When Pd6Cu2Zn (space group C2/m) is calculated with r2SCAN, the copper electric field gradient (V$_{zz}$) is -0.68 ×10²¹ V/m², the Cu-site field-gradient asymmetry parameter is 0.29, the magnitude of C$_{Q}$(Cu) is 3.59 MHz, the highest Cu NQR frequency is 1.82 MHz, the zinc electric field gradient (V$_{zz}$) is -1.96 ×10²¹ V/m² and the Zn-site field-gradient asymmetry parameter is 0.59.
When Sr$_{4}$MgIn$_{3}$ (space group R$\bar{3}$m, No. 166) is calculated with r2SCAN, the bulk modulus K is 28 GPa.